Simulation summary

- HgMoCl5 [P-1]: r²SCAN+U+rVV10 Vzz at the Hg nucleus -56.5 ×10²¹ V/m², ηQ(Hg) 0.12, magnitude of the Hg quadrupole coupling constant 529 MHz, highest NQR transition frequency for Hg 265 MHz
- SmIrSb [Pnma]: DFT (r2SCAN) Vzz at the Ir nucleus 9.63 ×10²¹ V/m², ηQ(Ir) 0.53, magnitude of the Ir quadrupole coupling constant 190 MHz, highest NQR transition frequency for Ir 99.3 MHz
- NaHg2O2Cl [P6222]: DFT (r2SCAN) Vzz at the Hg nucleus -63.7 ×10²¹ V/m², ηQ(Hg) 0.09
- ordered Sr0.75Ca0.25Au [Im-3m]: DFT (r2SCAN) Vzz at the Au nucleus -6.86 ×10²¹ V/m²
- Ni2IrSn4 [C2/m]: DFT (r2SCAN) Vzz at the Ir nucleus 13.6 ×10²¹ V/m², ηQ(Ir) 0.66
- HgBr [I4/mmm]: r²SCAN+rVV10 Vzz at the Hg nucleus -49.3 ×10²¹ V/m², ηQ(Hg) 0.00, magnitude of the Hg quadrupole coupling constant 461 MHz, highest NQR transition frequency for Hg 231 MHz
- Ba2MgGa3 [Imm2]: DFT (r2SCAN) Vzz at the Mg nucleus 2.69 ×10²¹ V/m², ηQ(Mg) 0.05, magnitude of the Mg quadrupole coupling constant 13.0 MHz, highest NQR transition frequency for Mg 3.89 MHz
- Mg2Pd3Pt [Cmmm]: DFT (r2SCAN) Vzz at the Pt nucleus -4.16 ×10²¹ V/m², ηQ(Pt) 0.13
- Y2PtIn [P4/mmm]: DFT (r2SCAN) Vzz at the Pt nucleus 3.65 ×10²¹ V/m², ηQ(Pt) 0.00
- Pd2AuAl2 [Cmc21]: DFT (r2SCAN) Vzz at the Au nucleus 5.82 ×10²¹ V/m², ηQ(Au) 0.26, magnitude of the Au quadrupole coupling constant 77.0 MHz, highest NQR transition frequency for Au 39.0 MHz
- LaMgPt2Al [I-4m2]: DFT (r2SCAN) Vzz at the Pt nucleus -21.2 ×10²¹ V/m², ηQ(Pt) 0.97
- Ca3Pt2Zn3 [Pnma]: DFT (r2SCAN) Vzz at the Pt nucleus -14.1 ×10²¹ V/m², ηQ(Pt) 0.86